First-principles data

Calculations on vacancy-compensated Be-doped Hf0.5Zr0.5O2 in the antipolar Pbca structure, 6.25% Be on cation sites, 3.12% V_O on O sites (fully relaxed, single Hf15Zr15Be2O62 SQS) with HSE06 on r²SCAN+rVV10 geometries (remark: not checked against measurements) yield a highest filled level relative to the polar Pca21 phase's (aligned at the anions) of -0.03 eV and a lowest empty level relative to the polar Pca21 phase's (aligned at the anions) of -0.20 eV.
Calculations on P21/c HfO2 with 25% of the cations replaced by Zr (fully relaxed, single Hf24Zr8O64 SQS) with HSE06 on r²SCAN+rVV10 geometries (remark: not checked against measurements) yield a highest filled level relative to the polar Pca21 phase's (aligned at the anions) of 0.03 eV and a lowest empty level relative to the polar Pca21 phase's (aligned at the anions) of -0.28 eV.